Q: What does transition-state theory on r2SCAN+rVV10 give for Ru_1 on Ir(100) (remark: this method missed its lab check on barriers; the prefactor is assumed, and may be tenfold off)?
A: The single-path rate of place exchange between adatom and surface atom at 25 °C is 0.00015 s⁻¹, the single-path rate of place exchange between adatom and surface atom at 100 °C is 0.28 s⁻¹, the single-path rate of place exchange between adatom and surface atom at 250 °C is 1500 s⁻¹ and the single-path rate of place exchange between adatom and surface atom at 400 °C is 180000 s⁻¹.

Task: estimate the transition-state theory on r2SCAN+rVV10 result for an isolated Pt adatom on Cu(110) under 1.5% biaxial tensile strain (remark: not checked against measurements; the prefactor is assumed, and may be tenfold off).
Answer: single-path rate of place exchange between adatom and surface atom at 25 °C 1.5e+06 s⁻¹, single-path rate of place exchange between adatom and surface atom at 100 °C 2.5e+07 s⁻¹, single-path rate of place exchange between adatom and surface atom at 250 °C 6.3e+08 s⁻¹ and single-path rate of place exchange between adatom and surface atom at 400 °C 3.7e+09 s⁻¹

Task: estimate the transition-state theory on PBEsol with r2SCAN+rVV10's prefactor result for an isolated Mo adatom on Al(111) under 3% biaxial tensile strain (remark: not checked against measurements; functionals disagree on its spin; the prefactor is assumed, and may be tenfold off).
Answer: single-path rate of place exchange between adatom and surface atom at 25 °C 8.4e+10 s⁻¹ and single-path rate of place exchange between adatom and surface atom at 100 °C 2.2e+11 s⁻¹

Task: estimate the transition-state theory on RPBE with r2SCAN+rVV10's prefactor result for a single W adatom on Ta(110) with Au in a quarter of its top layer (remark: not checked against measurements; the added element's arrangement is assumed; the prefactor is assumed, and may be tenfold off).
Answer: single-path rate of place exchange between adatom and surface atom at 25 °C 0.60 s⁻¹, single-path rate of place exchange between adatom and surface atom at 100 °C 210 s⁻¹, single-path rate of place exchange between adatom and surface atom at 250 °C 170000 s⁻¹ and single-path rate of place exchange between adatom and surface atom at 400 °C 6.9e+06 s⁻¹

Task: estimate the transition-state theory on r2SCAN+rVV10 result for Ir_1 on Pt(100) (remark: this method missed its lab check on barriers; functionals disagree on its spin; the prefactor is assumed, and may be tenfold off).
Answer: single-path rate of place exchange between adatom and surface atom at 25 °C 1.6e+09 s⁻¹, single-path rate of place exchange between adatom and surface atom at 100 °C 7.1e+09 s⁻¹, single-path rate of place exchange between adatom and surface atom at 250 °C 3.7e+10 s⁻¹ and single-path rate of place exchange between adatom and surface atom at 400 °C 9.4e+10 s⁻¹

Task: estimate the transition-state theory on PBEsol with r2SCAN+rVV10's prefactor result for a single Mo adatom on Au(111) under 3% of biaxial tension (remark: not checked against measurements; the adatom is only metastable, as it can enter the surface; the adatom is metastable, as it's lower once it enters or rearranges the surface; functionals disagree on its spin; the prefactor is assumed, and may be tenfold off).
Answer: single-path rate of place exchange between adatom and surface atom at 25 °C 7.1e+08 s⁻¹, single-path rate of place exchange between adatom and surface atom at 100 °C 3.6e+09 s⁻¹, single-path rate of place exchange between adatom and surface atom at 250 °C 2.3e+10 s⁻¹ and single-path rate of place exchange between adatom and surface atom at 400 °C 6.5e+10 s⁻¹

Task: estimate the transition-state theory on PBEsol result for one Ni atom adsorbed on two epitaxial Ni monolayers constrained to the in-plane lattice of their Ru(0001) substrate (remark: not checked against measurements; it's partly embedded in the top layer; the added element's arrangement is assumed; the prefactor is assumed, and may be tenfold off).
Answer: single-path rate of place exchange between adatom and surface atom at 25 °C 1.2e+11 s⁻¹ and single-path rate of place exchange between adatom and surface atom at 100 °C 3.4e+11 s⁻¹

Q: What does transition-state theory on PBEsol give for Zn_1 on Pd(100) (remark: the same calculation in r2SCAN+rVV10 missed its lab check on barriers; the prefactor is assumed, and may be tenfold off)?
A: The single-path rate of place exchange between adatom and surface atom at 25 °C is 0.00012 s⁻¹, the single-path rate of place exchange between adatom and surface atom at 100 °C is 0.26 s⁻¹, the single-path rate of place exchange between adatom and surface atom at 250 °C is 1600 s⁻¹ and the single-path rate of place exchange between adatom and surface atom at 400 °C is 210000 s⁻¹.